DFT results

With LDA on r²SCAN+rVV10 geometries, we obtain for a T-phase (P42/nmc) Hf₀.₅Zr₀.₅O₂ (101) film with 6 layers of metal ions and vacuum on both sides (indexed on a 3.6 × 3.6 × 5.2 Å cell, Hf and Zr in alternate planes, with 2 H2O taken up on each face, doped with 2 N for O and 1 O vacancy per 45 Å² cell, dopants in the outermost cation layer at the face with the higher vacuum level before doping) (remark: the same calculation in r2SCAN+rVV10 missed its lab check) a ΔE_seg referenced to the centre of the slab (negative favours segregation) of -1.184 eV per N. Calculations on a slab model of the monoclinic HfO₂ (-111) surface (P21/c, free-standing, 6 cation layers) (with 2 H2O taken up on each face, doped with 2 N for O and 1 O vacancy per 44 Å² cell, dopants in the second cation layer) with PBEsol on r²SCAN+rVV10 geometries (remark: the same calculation in r2SCAN+rVV10 missed its lab check) yield a ΔE_seg referenced to the centre of the slab (negative favours segregation) of -0.049 eV per N. With r²SCAN on r²SCAN+rVV10 geometries, we obtain for a slab model of the monoclinic ZrO₂ (-111) surface (P21/c, free-standing, 6 cation layers) (with 2 H2O taken up on each face, doped with 2 N for O and 1 O vacancy per 44 Å² cell, dopants in the second cation layer) (remark: the same calculation in r2SCAN+rVV10 missed its lab check) a ΔE_seg referenced to the centre of the slab (negative favours segregation) of -0.026 eV per N.